Calculated properties

ordered InAs0.2P0.8 [I-4] by ensemble Monte Carlo (on r2SCAN's valleys corrected by HSE06) => mean velocity of electrons over their first 50 nm at 100 kV/cm 5.33 10⁷ cm/s, drift velocity of electrons at 100 kV/cm 0.80 10⁷ cm/s